r²SCAN predicts that wolframite-type gallium orthotantalate has an electron mass (at 18° from the normal to the ab plane) of 0.63 m_e, an electron mass (along b) of 1.2 m_e and an electron mass (at 18° from a) of 1.7 m_e.